{"compound": "orthorhombic Zn(H₂PO₂)₂", "space_group": "Pmma, orthorhombic", "method": "HSE06, on the structure from r2SCAN, of the electrons alone, at long wavelengths", "birefringence Δn calculated with HSE06": 0.003, "refractive index from the HSE06 hybrid functional": 1.591}
{"compound": "monoclinic Ca(ClO₂)₂", "space_group": "C2, monoclinic", "method": "HSE06, on the structure from r2SCAN, of the electrons alone, at long wavelengths", "birefringence Δn calculated with HSE06": 0.199, "refractive index from the HSE06 hybrid functional": 1.591}
{"compound": "orthorhombic HfO(ClO₂)₂", "space_group": "C222₁, orthorhombic", "method": "HSE06, on the structure from r2SCAN, of the electrons alone, at long wavelengths", "birefringence Δn calculated with HSE06": 0.299, "refractive index from the HSE06 hybrid functional": 1.688}
{"compound": "monoclinic BaBrO₂(ClO₂)", "space_group": "Cm, monoclinic", "method": "HSE06, on the structure from r2SCAN, of the electrons alone, at long wavelengths", "birefringence Δn calculated with HSE06": 0.285, "refractive index from the HSE06 hybrid functional": 1.729}
{"compound": "tetragonal ordered Na₀.₅Li₀.₅ZnSb", "space_group": "P4̄m2, tetragonal", "method": "HSE06, on the structure from r2SCAN+rVV10, of the electrons alone, at long wavelengths", "birefringence Δn calculated with HSE06": 0.004, "refractive index from the HSE06 hybrid functional": 3.682}
{"compound": "NaSn2Cl5", "space_group": "I4/mcm", "method": "HSE06, on the structure from r2SCAN+rVV10, of the electrons alone, at long wavelengths", "birefringence Δn calculated with HSE06": 0.257, "refractive index from the HSE06 hybrid functional": 2.035}
{"compound": "tetragonal CsHg₂Cl₅", "space_group": "I4/mcm, tetragonal", "method": "HSE06, on the structure from r2SCAN+rVV10, of the electrons alone, at long wavelengths", "birefringence Δn calculated with HSE06": 0.181, "refractive index from the HSE06 hybrid functional": 1.704}
{"compound": "SrC4O4", "space_group": "I-4m2", "method": "HSE06, on the structure from r2SCAN, of the electrons alone, at long wavelengths", "birefringence Δn calculated with HSE06": 0.392, "refractive index from the HSE06 hybrid functional": 1.695}